{"compound": "potassium thallium chromium chloride (K₂Tl₂CrCl₆)", "space_group": "C2/m", "method": "r²SCAN+U+rVV10", "K 3p orbital occupancy per atom": 6.0, "DOS-weighted average of E − E_VBM over occupied K 3p states [eV]": -13.33, "Tl 6s orbital occupancy per atom": 1.9, "DOS-weighted average of E − E_VBM over occupied Tl 6s states [eV]": -4.58, "Tl 6p orbital occupancy per atom": 0.8, "Cr 3d orbital occupancy per atom": 4.6}
{"compound": "CoNi₂Pt₆ intermetallic", "space_group": "P1̄", "method": "r2SCAN", "Co 3d orbital occupancy per atom": 7.6, "centre of gravity of the occupied Co 3d states with respect to the Fermi energy [eV]": -2.76, "Ni 3d orbital occupancy per atom": 8.7, "centre of gravity of the occupied Ni 3d states with respect to the Fermi energy [eV]": -2.12, "Pt 5d orbital occupancy per atom": 9.0, "centre of gravity of the occupied Pt 5d states with respect to the Fermi energy [eV]": -3.63}
{"compound": "C₁₁H₁₁BrN₂O₂", "space_group": "P2₁", "method": "r²SCAN+rVV10", "N 2p orbital occupancy per atom": 3.7, "DOS-weighted average of E − E_VBM over occupied N 2p states [eV]": -4.63, "Br 4p orbital occupancy per atom": 5.0, "DOS-weighted average of E − E_VBM over occupied Br 4p states [eV]": -1.99}
{"compound": "CaAu₂Ga intermetallic", "space_group": "P6₃/mmc", "method": "r2SCAN", "Au 5d orbital occupancy per atom": 9.7, "centre of gravity of the occupied Au 5d states with respect to the Fermi energy [eV]": -4.82, "Ga 4s orbital occupancy per atom": 1.5, "centre of gravity of the occupied Ga 4s states with respect to the Fermi energy [eV]": -6.35, "Ga 4p orbital occupancy per atom": 2.6, "centre of gravity of the occupied Ga 4p states with respect to the Fermi energy [eV]": -3.07}
{"compound": "Ni₂Fe₃Ti(PO₄)₆", "space_group": "R3", "method": "r²SCAN+U", "P 3p orbital occupancy per atom": 1.0, "centre of gravity of the occupied P 3p states with respect to the Fermi energy [eV]": -5.22, "O 2p orbital occupancy per atom": 5.1, "centre of gravity of the occupied O 2p states with respect to the Fermi energy [eV]": -3.03}
{"compound": "K₂TiTe₂S", "space_group": "C2/c", "method": "r²SCAN+rVV10", "Te 5p orbital occupancy per atom": 4.8, "DOS-weighted average of E − E_VBM over occupied Te 5p states [eV]": -2.01, "S 3p orbital occupancy per atom": 4.9, "DOS-weighted average of E − E_VBM over occupied S 3p states [eV]": -2.55}
{"compound": "Ti₇V₆ intermetallic", "space_group": "R3̄m", "method": "r2SCAN", "Ti 3d orbital occupancy per atom": 2.9, "centre of gravity of the occupied Ti 3d states with respect to the Fermi energy [eV]": -1.01, "V 3d orbital occupancy per atom": 4.1, "centre of gravity of the occupied V 3d states with respect to the Fermi energy [eV]": -1.17}
{"compound": "C10H16ClCuN4S2", "space_group": "C2/c", "method": "r²SCAN+rVV10", "C 2p orbital occupancy per atom": 2.8, "DOS-weighted average of E − E_VBM over occupied C 2p states [eV]": -6.42, "S 3p orbital occupancy per atom": 4.5, "DOS-weighted average of E − E_VBM over occupied S 3p states [eV]": -2.87, "Cl 3p orbital occupancy per atom": 5.7, "DOS-weighted average of E − E_VBM over occupied Cl 3p states [eV]": -2.64}
{"compound": "manganese chromium oxide (MnCrO₄)", "space_group": "C2/m", "method": "r²SCAN+U", "Mn 3d orbital occupancy per atom": 5.1, "DOS-weighted average of E − E_VBM over occupied Mn 3d states [eV]": -2.56, "Cr 3d orbital occupancy per atom": 3.9, "DOS-weighted average of E − E_VBM over occupied Cr 3d states [eV]": -4.99, "O 2p orbital occupancy per atom": 4.8, "DOS-weighted average of E − E_VBM over occupied O 2p states [eV]": -3.73}
{"compound": "CaFe(NO)(CN)5·4H2O", "space_group": "P-1", "method": "r²SCAN+rVV10", "N 2p orbital occupancy per atom": 3.5, "DOS-weighted average of E − E_VBM over occupied N 2p states [eV]": -2.66, "H 1s orbital occupancy per atom": 0.3, "DOS-weighted average of E − E_VBM over occupied H 1s states [eV]": -6.68}
{"compound": "LaNiIrGe2", "space_group": "P4/nmm", "method": "r2SCAN", "La 5d orbital occupancy per atom": 2.2, "centre of gravity of the occupied La 5d states with respect to the Fermi energy [eV]": -3.01, "La 4f orbital occupancy per atom": 0.2, "centre of gravity of the occupied La 4f states with respect to the Fermi energy [eV]": -2.05, "Ni 3d orbital occupancy per atom": 8.9, "centre of gravity of the occupied Ni 3d states with respect to the Fermi energy [eV]": -2.09}
{"compound": "Ca2Ir5InSi2", "space_group": "P4/mbm", "method": "r2SCAN", "Si 3p orbital occupancy per atom": 2.8, "centre of gravity of the occupied Si 3p states with respect to the Fermi energy [eV]": -4.74}